formula & case & method & mean Bader charge of Al [e] & mean Bader charge of B [e] & mean Bader charge of N [e] \\
\hline
wurtzite AlN with B on 8.33% of the cation sites & (0001) film at +2% biaxial strain, one quasi-random Al44B4N48 cell & r2SCAN+rVV10 & 2.50 & 2.17 & -2.47 \\